Calculated properties

formula; space group; case; functional; remark; result
w-aluminum nitride; -; antisite Al on the N sublattice, charge 0, spin 1, about C3v symmetry, nucleus: Al with 4 Al at 2.29 to 2.33 Å, part of the defect and with the most spin; DD-PBE0 on HSE06 geometries; the isotropic part lacks core polarization; "isotropic ²⁷Al hyperfine coupling a -7.54 MHz; axial ²⁷Al hyperfine coupling b (A∥ = a + 2b) -31.1 MHz"
amorphous SiO₂ with 4.1 × 10¹⁴ F atoms/cm²; -; etch step (*O)2SiF2 + HF(g) → (*O)SiF3 + *OH (HF breaking the Si-O back bond), cleavage of the 1.61 Å bond of the Si initially coordinated by F at 1.56 and 1.58 Å and O at 1.60 and 1.61 Å, cell area 1.45 nm²; r²SCAN+rVV10; "one patch of a glass that a learned potential made; one site of one small amorphous model; the surface is metastable, as it has a lower form"; "length of the new Si-F bond in the product 1.57 Å; length of the new O-H bond in the product 0.96 Å"
a-InGaZnO₄ obtained at a quenching rate of 3 K ps⁻¹; -; "Ga atom (bonded to 4 O; 3.51 Å from the defect) at interstitial H (charge -1; as a hydroxyl; nearest metals Ga at 2.4 Å, In at 2.5 Å, Zn at 2.6 Å, In at 2.6 Å and Ga at 3.5 Å)"; r²SCAN; "not checked against measurements; a learned potential made the glass; metals trap two of the electrons, and in HSE06 such forms are almost never as stable as charge +1; includes a lasting rearrangement of the glass; without the cell's charged background, about 0.2 eV higher per unit of positive charge; with the core hole its sign may differ"; "initial-state Ga 1s binding-energy shift (relative to its element's mean in the defect-free film) 0.44 eV; initial-state Ga 1s binding-energy shift (relative to the same atom without the defect) 0.29 eV"
C; Fd-3m; Mo on C's site, neutral, 2 unpaired electrons, 1e20 defects/cm³; HSE06 (partly with r²SCAN force constants) + T-matrix and Boltzmann transport; "the same calculation in r2SCAN missed its lab check; leaves out scattering by the defect's spin or reorientation; from a small supercell, whose images affect the defect strongly"; "mean phonon-defect scattering rate (4 THz) 15 ns⁻¹; mean phonon-defect scattering rate (6 THz) 260 ns⁻¹; mean phonon-defect scattering rate (8 THz) 43 ns⁻¹; mean phonon-defect scattering rate (12 THz) 65 ns⁻¹; mean phonon-defect scattering rate (16 THz) 160 ns⁻¹; mean phonon-defect scattering rate (24 THz) 130 ns⁻¹"
non-crystalline Si₃N₄ with 4.3 surface NH₂ and 4.3 surface NH per square nanometer; -; "reaction [C4H10O3Si]H* + MoO2Cl2 → [C4H10O3Si]MoO2Cl* + HCl at a full inhibitor layer of butyltrihydroxysilane (bound by Si(nBu)(OH)3 + NH2* → SiC4H11O3* + NH3; 3.4 per nm²), 1.16 nm² supercell"; r²SCAN+rVV10; "not checked against measurements; its edge-sharing tetrahedra may be unusually reactive; one patch of a glass that a learned potential made; the separated products may be too high; the slab has a lower form"; reaction energy (from the separated reactants to the separated products) 0.06 eV
gas-phase dissociative electron attachment e⁻ + ScCl2(SMe) → ScCl2⁻ + SMe; -; -; PBE0-D3(BJ)//ωB97X-D3(BJ); not checked against measurements; thermochemical threshold energy at 0 K 2.24 eV
a 2-atom Ag cluster on bare monoclinic HfO2(-111); -; lowest form found, unreacted with the surface; GGA-PBEsol; the same calculation in r2SCAN+rVV10 missed its lab check; "binding energy per atom against isolated adatoms (positive if bound) 0.95 eV; energy to detach one atom as an isolated adatom 1.89 eV; energy per atom relative to the bulk metal 1.38 eV; binding energy per atom against free atoms (positive if bound) 1.71 eV"
interstitial molecular N₂ in amorphous Ga₂O₃; -; relative to N₂ gas with E_F at the conduction band minimum, for a void-adjacent site whose q = 0 configuration is molecular N₂ with neither N metal-bound; DD-PBE0; "a learned potential made the glass; not checked against measurements; without dispersion; one site in one model"; formation energy (charge 0) 1.19 eV